DFT results

According to HSE06-D3(BJ)//r²SCAN+rVV10, the etch step (*O)SiF3 + HF(g) → *OH + SiF4(g) (HF breaking the last Si-O back bond; once the site has reacted with 2 HF) on amorphous SiO2 with 1.4 free OH per nm² (at the Si that starts bonded to F at 1.56, F at 1.57, F at 1.58 and O at 1.59 Å, whose 1.59 Å bond breaks, 1.45 nm² cell) (remark: r2SCAN+rVV10 missed its lab check on barriers; one patch of a glass that a learned potential made; one site of one small amorphous model; the surface is metastable, as it has a lower form) has an activation energy E$_{a}$ with respect to the adsorbed reactant state of 1.18 eV, a saddle-point energy relative to the separated-reactant asymptote of 0.75 eV, an E(TS) − E(adsorbed products) of 0.89 eV and an overall activation energy (maximum energy rise from any state to any later state, desorption included) of 1.18 eV.